DFT results

crystal, symmetry, case, method, remark, formation enthalpy [eV]
LaInAl, P31m, "neutral In vacancy, 27-atom cell, from the pure elements", r²SCAN, -, 1.91
HfZrSbAs, "P-3m1, trigonal", "neutral antimony self-interstitial (Sb_i), 32-atom cell, from the pure elements", SevenNet-l3i5 (machine-learned potential), -, 2.55
Sr3Rh8B6, Fmmm, "neutral Rh vacancy (site 1 of 3), 34-atom cell, from the pure elements", HSE, doubtful: it includes the strain energy of another functional's geometry, 3.93
SrPtNiGa2, "P4/nmm, tetragonal", "neutral gallium-site vacancy (VGa) (4-fold site), 30-atom cell, from the pure elements", r2SCAN+SOC, doubtful: it includes the strain energy of another functional's geometry, 1.77
Mg3Y3PdCuAl, "P3, trigonal", "neutral aluminum antisite on the magnesium site (AlMg), 27-atom cell, from the pure elements", BEEF-vdW, doubtful: it includes the strain energy of another functional's geometry, -0.62
Sc6Ru5Ge, "Immm, orthorhombic", "neutral germanium antisite on the ruthenium site (GeRu) (site 3 of 3), 24-atom cell, from the pure elements", r²SCAN, -, -0.77
ScIn, "P4/mmm, tetragonal", "neutral scandium antisite on the indium site (ScIn), 32-atom cell, Sc-rich", TM, doubtful: it includes the strain energy of another functional's geometry, -0.07
HfPd5In4, "P4/mmm, tetragonal", "neutral hafnium antisite on the palladium site (HfPd) (site 2 of 3), 40-atom cell, from the pure elements", PET-OMAD-S (machine-learned potential), -, 1.48
Ti2N, "P-3m1, trigonal", "neutral titanium self-interstitial (Ti_i), 27-atom cell, N-rich", MACE-MPA-0 (machine-learned potential), -, 6.57
In4S2Se3Te, -, "neutral Te-on-S antisite (site 1 of 2) in a sheet, 20-atom cell, from the pure elements", r2SCAN+SOC, doubtful: it includes the strain energy of another functional's geometry, 0.81
SnSi10C, Pm, "neutral Si vacancy (site 1 of 10), 48-atom cell, from the pure elements", GGA-PBEsol, -, 2.29
CuGaSiO4, "I2_12_12_1, orthorhombic", "neutral fluorine in an interstitial position (F_i), 28-atom cell, from the pure elements", GGA-PBEsol, -, -2.16